First-principles data

[GGA-PBEsol] zinc blende AlN co-doped with 4.17% Mg and 2.08% V on the cation sites, relaxed lattice parameters and positions (zero stress), one Al45Mg2VN48 SQS, no configurational averaging (remark: not checked against measurements): energy relative to the wurtzite phase = 55.2 meV per formula unit
[DFT-LDA] rs-Al0.67Sc0.33N with 2.08 cation% Ca and 2.08 cation% Hf, relaxed lattice parameters and positions (zero stress), one Al30Sc16HfCaN48 SQS, no configurational averaging (remark: the same calculation in r2SCAN+rVV10 missed its lab check): energy relative to the wurtzite phase = 12.1 meV per formula unit
[HSE06 on r2SCAN+rVV10 geometries] cubic rocksalt (B1) Al0.75Sc0.25N with 8.33% indium substitution on the cation sublattice, relaxed lattice parameters and positions (zero stress), one Al32Sc12In4N48 SQS, no configurational averaging (remark: the same calculation in r2SCAN+rVV10 missed its lab check): energy relative to the wurtzite phase = 228.0 meV per formula unit
[r2SCAN meta-GGA] cubic rocksalt (B1) GaN with 45.8% scandium substitution on the cation sublattice, relaxed lattice parameters and positions (zero stress), one Ga26Sc22N48 SQS, no configurational averaging (remark: the same calculation in r2SCAN+rVV10 missed its lab check): energy relative to the wurtzite phase = 238.5 meV per formula unit
[r2SCAN+rVV10] cubic rocksalt (B1) Al0.67Sc0.33N with 4.17% indium substitution on the cation sublattice, relaxed lattice parameters and positions (zero stress), one Al30Sc16In2N48 SQS, no configurational averaging (remark: this method missed its lab check): energy relative to the wurtzite phase = 136.1 meV per formula unit
[HSE06 on r2SCAN+rVV10 geometries] Lu-doped zinc-blende GaN (8.33% of cations replaced), relaxed lattice parameters and positions (zero stress), one Ga44Lu4N48 SQS, no configurational averaging (remark: not checked against measurements): energy relative to the wurtzite phase = 29.5 meV per formula unit
[GGA-PBEsol] La-doped zinc-blende AlN (25% of cations replaced), relaxed lattice parameters and positions (zero stress), one Al36La12N48 SQS, no configurational averaging (remark: not checked against measurements): energy relative to the wurtzite phase = 146.5 meV per formula unit
[HSE06 on r2SCAN+rVV10 geometries] layered hexagonal (held flat) ZnO with Mg on 33.3% of the cation sites, stress-free, one quasi-random Zn32Mg16O48 cell (remark: not checked against measurements): energy relative to the wurtzite phase = 67.4 meV per formula unit